Computed values

We ran HSE06 hybrid DFT on rhombohedral AlLuMgO4 (11-20) (#160) (6.7 Å thick film) and found that its ionization potential is 6.56 eV.

We ran r2SCAN meta-GGA on the (110) surface of AgBi3O4Br2 (Amm2) (7.8 Å film) and found that its ionization potential is 5.25 eV.

When a neutral Te vacancy defect (site 5 of 5) in a sheet of Ga4In2Te5Se (calculated in a cell of 36 atoms) is calculated with DFT (PBEsol) (remark: doubtful), the ionization potential is 5.17 eV.

We ran r2SCAN+D3(BJ)-ATM on orthorhombic silver aluminium oxide (100) (#33) (8.0 Å thick film) and found that its ionization potential is 5.53 eV.